We ran MACE-MPA-0+D3(BJ) (machine-learned potential) on Ba2ZrPbO6 (Fm-3m) and found that its formation energy is -2.7 eV per atom.
We ran PET-MAD-S 1.6 (machine-learned potential) on CuInTe2 (copper indium telluride) (P4/mmm) and found that its formation energy is -0.1 eV per atom. When CuInTe2 (I-42d) is measured, the formation enthalpy is -107.1 kJ/mol.
We ran DFT-PBE on Bi2MnTi5 (I4/mcm) and found that its formation energy is -0.2 eV per atom.
When GeO8Si2Sn (C2) is calculated with revPBE, the formation energy is -2.0 eV per atom.
When PdSi (palladium monosilicide) (P63/mmc) is calculated with DFT-PBE, the formation energy is -0.4 eV per atom. Experimentally, PdSi (Pnma) has a formation enthalpy of -57.8 kJ/mol.
When GeSn (P63/mmc) is calculated with DFT (r2SCAN), the formation energy is 0.3 eV per atom.
When Nb4Ru8TaTi3 (P4mm) is calculated with PET-OMat-S (machine-learned potential), the formation energy is -0.4 eV per atom.
When Ti3PdSi4 (Pm) is calculated with DFT-PBE (remark: doubtful: it includes the strain energy of another functional's geometry), the formation energy is -0.6 eV per atom.
We ran DFT-PBE on RuSi (ruthenium monosilicide) (P63/mmc) and found that its formation energy is 0.0 eV per atom. When RuSi (phase not stated) is measured, the formation enthalpy is -84.098 kJ/mol.
We ran PET-OMat-S (machine-learned potential) on Co8Fe3Pd (P2/m) and found that its formation energy is 0.0 eV per atom.
We ran DFT-PBEsol on a free-standing 2D crystal of SnI2 (tin(II) iodide) and found that its formation energy is -0.7 eV per atom.
When Cl4Hf2SSe (P4/mmm) is calculated with DFT-PBE, the formation energy is -1.4 eV per atom.